Simulation summary

1. YFeIrSi2 in I-4m2, Mn substituting for Fe, 1 in 5: r²SCAN density of states within about 0.4 eV of the Fermi level 0.433 states/eV per atom, spin polarisation near the Fermi level 0.30 %, net spin moment of the cell 2.444 μB, largest spin moment on one atom 3.197 μB
2. Hf6 Sb2 V1 in P31m, #157, neutral carbon at an interstitial site (C<sub>i</sub>), simulation box of 27 atoms: PBEsol density of states within about 0.4 eV of the Fermi level 0.728 states/eV per atom
3. Pt2 Sn3 in P6<sub>3</sub>/mmc, #194, lutetium-for-tin substitution (LuSn) (10-fold site), 16.7% Lu-doped: HSE06 density of states within about 0.4 eV of the Fermi level 0.230 states/eV per atom
4. Au1 Pd2 Zn3 in P4/mmm, #123: HSE06 density of states within about 0.4 eV of the Fermi level 0.248 states/eV per atom